{"compound": "PbBr2(s)", "system": "chain structure, space group Pnma, 4 formula units per primitive cell", "method": "r²SCAN+rVV10//rev-vdW-DF2", "remark": "the same calculation in rev-vdW-DF2 missed its lab check on differences between like compounds; melting and decomposition are ignored; the crystal's vibrations may need more k-points", "log10(p_vap/Pa) at 25 °C": -17.8, "log10(p_vap/Pa) at 425 °C": 0.5, "log10(p_vap/Pa) at 475 °C": 1.4, "log10(p_vap/Pa) at 525 °C": 2.1, "equilibrium sublimation temperature at p = 1 Torr [K]": 798}
{"compound": "molybdenum (Mo)", "space_group": "Im-3m", "system": "substitutional Nb (Mo site) at the 1/2⟨111⟩ dislocation of edge character, slip vector 1/2⟨111⟩ on (110), line sense along ⟨112⟩, one defect per 7.7 Å of dislocation length", "method": "GGA-PBEsol", "shortest interatomic distance to Nb in the bulk crystal [Å]": 2.73, "Lowdin charge of Nb, bulk [e]": 0.05}
{"compound": "gas-phase dissociative electron attachment e⁻ + GaH2(NEt2) → GaH2⁻ + NEt2", "method": "CCSD(T)//ωB97X-D3(BJ)", "remark": "not checked against measurements", "thermodynamic threshold energy at 0 K [eV]": 2.34}
{"compound": "zirconium trialuminide (Al3Zr)", "space_group": "I4/mmm", "system": "randomly distributed Al vacancies, D023 phase, concentration of 8% on the Al sublattice, or 5.8 per 100 total lattice sites", "method": "LDA on PBEsol geometries", "DOS at E_F [states/(eV atom)]": 0.38}
{"compound": "4H-SiC(0001) slab with every top-layer silicon atom terminated by one OH group", "system": "reaction O-H* + Ru(EtCp)2 → O-Ru(EtCp)* + EtCpH (Ru(EtCp)2 = bis(ethylcyclopentadienyl)ruthenium), lateral cell area: 0.98 nm²", "method": "rev-vdW-DF2//r²SCAN+rVV10", "remark": "not checked against measurements; on the hexagonally stacked one of this polytype's two terraces; the gaseous product is hardly bound there", "adsorbed-product state energy with respect to the isolated reactants [eV]": 1.95}
{"compound": "gas-phase ion-pair formation e⁻ + InMe2Br → InMe2⁺ + Br⁻ + e⁻", "method": "CCSD(T)//ωB97X-D3(BJ)", "remark": "not checked against measurements", "thermodynamic threshold energy at 0 K [eV]": 6.39}
{"compound": "gaseous RhMe2", "system": "name: dimethylrhodium", "method": "binary-encounter-Bethe (BEB) theory on Hartree-Fock orbitals with an ωB97M-V threshold", "remark": "not checked against measurements; Hartree-Fock's electronic state may differ from DFT's", "total EI cross section (70 eV) [Å²]": 12.2, "total EI cross section (100 eV) [Å²]": 11.9, "total EI cross section (200 eV) [Å²]": 9.56, "total EI cross section (500 eV) [Å²]": 5.69, "total EI cross section (1000 eV) [Å²]": 3.47}
{"compound": "Rh(C2H5)(PF3)2 adsorbed on Al/Rh-terminated RhAl(110)", "method": "r²SCAN+rVV10//rev-vdW-DF2", "remark": "the same calculation in rev-vdW-DF2 missed its lab check", "formation energy w.r.t. Rh(s) + CH4(g) + HF(g) + PH3(g) + H2(g) [eV]": -4.23}
{"compound": "a-Al2SiO5", "system": "one Ar atom, most stable site in a single supercell, center 2.91 Å from the nearest unperturbed host atom, shortest guest–host distance d(Ar–O) = 3.00 Å, static", "method": "r²SCAN+rVV10", "remark": "a learned potential made the glass; bonds of the glass change", "highest harmonic frequency from the guest-only partial Hessian [cm^-1]": 110, "2nd highest harmonic frequency of the guest (host atoms fixed) [cm^-1]": 70, "ω_harm of the guest (3rd highest mode, fixed host) [cm^-1]": 60}
{"compound": "bcc W(100) under a monolayer of hexagonal BN", "system": "simulation cell covering 161 Å² of surface", "method": "r²SCAN + Boltzmann transport", "remark": "this method missed its lab check; the bare face reconstructs in this cell", "surface diffuseness 1 − p (0 = fully specular)": 0.766, "surface-scattering contribution to the resistivity–thickness product per surface, thick-film limit [μΩ cm nm]": 14.89}
{"compound": "the reactant complex of the gas-phase protolysis CuI + CH3OH → Cu(CH3O) + HI", "system": "singlet", "method": "PBE0-D3(BJ)//ωB97X-D3(BJ)", "remark": "not checked against measurements", "H_rel (298 K, separated reactants as zero) [kJ/mol]": -103.6}
{"compound": "tetragonal P42/nmc ZrO2 with Al and W substituting 6.25% and 3.12% of the cations, respectively", "system": "0 GPa, Zr29Al2WO64 quasirandom supercell, single configuration", "method": "r²SCAN+rVV10", "remark": "the tetragonal cell is distorted, and is tetragonal only on average", "mean Bader charge on Al atoms [e]": 2.59, "mean Bader charge on Zr atoms [e]": 2.69, "mean Bader charge on W atoms [e]": 3.15, "mean Bader charge on O atoms [e]": -1.35}
{"compound": "reaction Ru(acac)(CO)* → Ru(CO)* + acac* on Al-terminated RuAl(100)", "system": "acac: acetylacetonate", "method": "r²SCAN+rVV10//rev-vdW-DF2", "remark": "the same calculation in rev-vdW-DF2 missed its lab check; the top lies below the separated reactants or products", "activation energy from the adsorbed reactant [eV]": 0.52}
{"compound": "amorphous ternary oxide containing indium and zinc in a mole ratio of 5 to 1", "system": "O atom (bonded to 4 In; 2.69 Å from the defect) at interstitial H (charge -1; as H on metal; nearest metals In at 1.9 Å, In at 2.0 Å, In at 2.2 Å, In at 3.2 Å and Zn at 3.3 Å)", "method": "r²SCAN", "remark": "not checked against measurements; a learned potential made the glass; usually not the lowest form at this charge; without the cell's charged background, about 0.2 eV higher per unit of positive charge; with the core hole its sign may differ", "O 1s binding energy shift in the initial-state approximation, relative to the O mean in the pristine film [eV]": 0.22, "initial-state chemical shift of the O 1s XPS binding energy from the same atom's defect-free value [eV]": -0.22}
{"compound": "polar orthorhombic ZrO2(111) thin film (space group Pca2_1) with iridium (111) top and bottom electrodes shorted together", "system": "t_FE = 6 cation layers, Ir (fcc) strained to the FE, abrupt interfaces, single domain, P referenced to Fm-3m fluorite", "method": "RPBE on r²SCAN+rVV10 geometries", "remark": "the same calculation in r2SCAN+rVV10 missed its lab check; includes any change in the interface's bonding", "n-type Schottky barrier for P away from the electrode relative to P toward it [eV]": -0.18}
{"compound": "octafluorocyclobutane adsorbed on bare CoSi2(111), ending in a Si-Co-Si trilayer", "system": "intact molecule, surface coverage 0.91 nm^-2", "method": "r²SCAN+rVV10", "energy cost of deforming the surface to its adsorbed geometry [eV]": 0.00, "adsorbate deformation energy [eV]": 0.00, "adsorbate-surface interaction energy relative to the deformed fragments [eV]": -0.33, "nonlocal correlation contribution to the adsorption energy (dispersion) [eV]": -0.28}
{"compound": "0.25 ML O(fcc)/Ir(111)-(2×2)", "system": "C atom (in C4F5; bonded to 2 F and C, and to Ir of the surface) of reacted hexafluorobutadiene (split into F (on Ir) and C4F5 (on Ir and O)), coverage = 0.98/nm2", "method": "PBEsol ΔSCF on r²SCAN+rVV10 geometries", "remark": "not checked against measurements; other products may be lower", "vacuum-referenced C 1s binding-energy shift (work function of the adsorbate-free surface added) vs. gas-phase C4F6 (C bonded to 2 F and C) [eV]": -2.79}
{"compound": "aqueous cleavage of the In-O bond of In(OH)2(H2O)-OZn(OH)(H2O)2 (a cluster model of an oxide of In, Ga, Zn or Sn, such as IGZO or ITO) by OH⁻", "system": "3 additional explicit water molecules, 1 M etchant, hydrolysis", "method": "ωB97M-V/C-PCM//B3LYP-D4", "remark": "this method missed its lab check; the metal has fewer neighbors than in many solids, so may react far more easily than its film; the metal may hold too few waters; ωB97M-V's barriers on metals are below measured ones; forms with a further bridge, which can be much lower, were left out", "Δ‡G at 25 °C (greatest increase from the reactants or any preceding local minimum) [kJ/mol]": 44.2, "decadic logarithm of the Eyring–Polanyi rate per bond in s⁻¹ at 25 °C with etchant at 1 mol dm⁻³": 5.0}
{"compound": "hafnon (hafnium silicate)", "system": "P_i", "method": "HSE", "remark": "a lower state may be missing; a charge may not be stable; a further charge may be stable; the carriers may be the host's own; this method missed its lab check", "lowest stable charge state [e]": -5}
{"compound": "Cu(111) (clean surface)", "system": "reaction HfCp(NMe2)3 → C11H22HfN3* + H* (by C-H scission; HfCp(NMe2)3 = (cyclopentadienyl)tris(dimethylamido)hafnium) at a full inhibitor layer of 1,2,4-triazole (bound by triazole → C2H2N3* + ½ H2; 5.4 per nm²), less one molecule per cell,, 1.48 nm² supercell, gas pressure 10 Pa", "method": "transition-state theory on rev-vdW-DF2//r²SCAN+rVV10", "remark": "not checked against measurements; assumes that the H is carried off; the inhibitors move aside, over an unknown barrier; with estimated vibrations", "log10 of the net turnover frequency in s⁻¹ at 150 °C, neglecting competing reactions": 2.6, "log10 of the net turnover frequency in s⁻¹ at 250 °C, neglecting competing reactions": 1.6, "log10 of the net turnover frequency in s⁻¹ at 350 °C, neglecting competing reactions": 1.0}
{"compound": "aminated m-HfO2(001) with 3.8 bridging NH2/nm² and 3.8 bridging OH/nm²", "system": "N atom (in C6H18HfN3; bonded to 2 C and Hf, and to Hf of the surface) of the adsorbed product of the step N-H* + Hf(NMe2)4 → N-Hf(NMe2)3* + HNMe2, coverage = 0.95/nm2", "method": "r²SCAN+rVV10", "remark": "the surface is metastable, as it has a lower form; the product may have lower forms", "N-C bond length (min) [Å]": 1.47, "N-C bond length (max) [Å]": 1.48, "d(N–Hf) [Å]": 2.27, "r(N_ads–Hf_surf) [Å]": 2.50, "height above the topmost non-hydrogen atom of the adsorbate-free surface [Å]": 1.1}
{"compound": "the gas-phase reaction WCp2H2 + NH3 → WCp2H(NH2) + H2", "method": "ωB97M(2)//PBE0-D3(BJ)", "remark": "not checked against measurements", "ΔH_rxn at 298 K [kJ/mol]": 66.5}
{"compound": "trivalent Ge center back-bonded to two Ge atoms and one O atom near the Ge(001)/Al2O3 interface", "system": "0.3 Å into the Ge from interface 2, the lower (001) face of Ge against Al2O3, total charge 0, reaction: Ge• + H2 → Ge-H + H", "method": "RPBE", "remark": "one path at one site in one model; the released atom ends up bonded, not free; an end point may not be fully relaxed; more than one step, with one saddle converged; the path dips below its start; not checked against measurements", "energy barrier from the initial state to the transition state [eV]": 0.98}
{"compound": "Hf(OtBu)4 adsorbed on Ru(0001), with a quarter layer of O in hcp hollows (2×2)", "system": "intact molecule, surface coverage 0.57 nm^-2", "method": "r²SCAN+rVV10", "remark": "a bond of the surface opens", "energy cost of deforming the surface to its adsorbed geometry [eV]": 0.93, "adsorbate deformation energy [eV]": 2.70, "adsorbate-surface interaction energy relative to the deformed fragments [eV]": -5.56, "nonlocal correlation contribution to the adsorption energy (dispersion) [eV]": -1.90}
{"compound": "a-SrTiO3", "system": "reaction Sr-O + H2O → Sr-OH + H-O of one molecule with one Sr-O bond, at a representative 2.59 Å Sr–O bond, with the attacked Sr coordinated by 7 O, and the leaving O by 1 Ti and 3 Sr at 89°, 97° and 110° to that bond", "method": "transition-state theory on r²SCAN+rVV10", "remark": "not checked against measurements; a learned potential made the glass; other bonds change too; the search is unsure in glasses with a metal; the attacked bond doesn't fully break; no tunnelling or back reaction", "decadic logarithm of the rate coefficient in s⁻¹ for a molecule in the site neighbouring the bond at 400 °C": 12.5, "log10 per-bond rate (s⁻¹, equilibrated with 1 bar of gas, 400 °C)": 4.0, "decadic logarithm of the rate coefficient in s⁻¹ for a molecule in the site neighbouring the bond at 900 °C": 13.1, "log10 per-bond rate (s⁻¹, equilibrated with 1 bar of gas, 900 °C)": 4.4}
{"compound": "gas-phase dissociative ionization e⁻ + Mo(NtBu)2Me → Mo(NtBu)2 + CH3⁺ + 2 e⁻", "method": "ωB97M-V//ωB97X-D3(BJ)", "remark": "not checked against measurements; a ground state's spin is unsure", "thermodynamic threshold energy at 0 K [eV]": 12.69}
{"compound": "oxygen interstitial defect in a-In-Zn-O, In/Zn = 1/1", "system": "charge 0, as a peroxide ion, with O bonded to In at 2.16 Å, In at 2.16 Å, and O bonded to Zn at 2.01 Å, In at 2.23 Å", "method": "r²SCAN", "remark": "a learned potential made the glass", "O–O bond distance [Å]": 1.486, "harmonic wavenumber of the highest localised defect vibration (host immobilised) [cm^-1]": 875, "mean q_Bader of that O [e]": -0.71}
{"compound": "Hacac adsorbed on Si-terminated IrSi(011) (axes b < a < c)", "system": "Hacac: acetylacetone (enol)", "method": "detailed balance with unit sticking on r²SCAN+rVV10//rev-vdW-DF2", "remark": "the same calculation in rev-vdW-DF2 missed its lab check on binding energies", "log₁₀ of the desorption rate coefficient in s⁻¹ at 200 °C": -2.9, "log₁₀ of the desorption rate coefficient in s⁻¹ at 300 °C": 0.9, "log₁₀ of the desorption rate coefficient in s⁻¹ at 400 °C": 3.6}
{"compound": "amorphous ternary oxide containing indium and gallium in a mole ratio of 2 to 1", "system": "Ga atom (neighbours O at 1.83, 1.85 and 1.88 Å; H at 1.60 Å; nearest metal Ga at 3.10 Å; 1.6 Å from the defect) at an O vacancy holding one H (charge 0; as H on metal; the missing O was bonded to 2 In and 2 Ga; nearest metals Ga at 1.9 Å, Ga at 2.1 Å, In at 2.2 Å, In at 2.6 Å and Ga at 3.4 Å)", "method": "HSE06 on r²SCAN geometries", "remark": "a learned potential made the glass; it may ionize in a larger cell; this form is never the stable one in HSE06", "atomic s spin population ρ_s in the PAW sphere [electrons]": 0.019, "n_p↑ − n_p↓ within the atomic PAW sphere [electrons]": 0.024, "n_d↑ − n_d↓ in the atom's PAW sphere [electrons]": 0.003}
{"compound": "gas-phase dissociative ionization e⁻ + SeMeCl → SeCl⁺ + CH3 + 2 e⁻", "method": "ωB97M-V//ωB97X-D3(BJ)", "remark": "not checked against measurements", "thermodynamic threshold energy at 0 K [eV]": 11.92}
{"compound": "the gas-phase addition MoO2F2 + HCl → MoO(OH)ClF2", "method": "r²SCAN-D4//ωB97X-D3(BJ)", "remark": "not checked against measurements; part of the path wasn't followed, so the barrier may be higher", "activation enthalpy ΔH‡ at 298 K for the singlet pathway from isolated reactants [kJ/mol]": 32.6}
{"compound": "ordered Hf0.5Zr0.5O2", "space_group": "Pc", "system": "N_O-W_Hf complex, polar orthorhombic phase, Hf and Zr in alternate (001) planes, charge +1, on the O site with 2 Hf at 2.04 to 2.13 Å and 1 Zr at 2.17 Å, atom: Hf with 6 O at 2.03 to 2.24 Å and 1 N at 2.30 Å, 2.3 Å from the defect", "method": "PBEsol ΔSCF on r²SCAN geometries", "remark": "such values missed their lab check, which had only other elements; the frozen core may make Hf's shifts 10 to 20% too large", "ΔE_B(Hf 4f) relative to the perfect crystal [eV]": 0.13}